Simulation summary

monoclinic Cd2Sn2BiSb3 [C2] | r²SCAN | mean distance from Bi to its 4 nearest neighbours 2.916 Å | mean distance from Sb to its 4 nearest neighbours 2.834 Å
rhombohedral Y8CuTe4Se3 [R-3m], phosphorus on the selenium site, substitution level 1/6 | GGA-PBEsol | density of states within about 0.4 eV of the Fermi level 0.491 states/eV per atom
tetragonal MgNb2Ir3 [P4/mmm] | HSE06 (remark: doubtful: it includes the strain energy of another functional's geometry) | energy of formation -0.60 eV/atom
rhombohedral MgSc4PdCu2 [R-3m], nickel on the palladium site, substitution level 1/4 | SevenNet-l3i5 (machine-learned potential) | substitution energy 0.76 eV
tetragonal ScAlGe [I4/mmm], silicon on the germanium site, substitution level 1/10 | PET-OMat-S (machine-learned potential) | substitution energy 0.08 eV
monoclinic Mg4HgPbSe4Te2 [Cm] | GLLB-SC (remark: doubtful) | mean electron mass 0.30 m_e
orthorhombic SrCaCuN [Cmcm] | HSE06 | energy of formation -0.40 eV/atom
trigonal Zr2Ta2AlC3 [P3m1], neutral aluminum on the tantalum site (site 4 of 4), 48-site supercell, all Δμ = 0 relative to the elemental phases | r²SCAN | defect formation energy 2.48 eV
Ti4Pd4Au3 [I4/mmm] | GGA-PBEsol | bulk modulus 180 GPa
GaS [C2/m], neutral S vacancy (site 3 of 3), 36-atom cell | r2SCAN+D3(BJ) | mean outward shift of the defect site's first shell of neighbours -0.216 Å | largest shift of a host atom 0.315 Å
hexagonal YNi6Ge6 (10-11) [P6/mmm], 11.5 Å thick | HISS | density of states within about 0.2 eV of the Fermi level 0.322 states/eV per atom
D022 niobium trialuminide [I4/mmm], zinc on the niobium site, substitution level 1/9 | r2SCAN+SOC | substitution energy 3.21 eV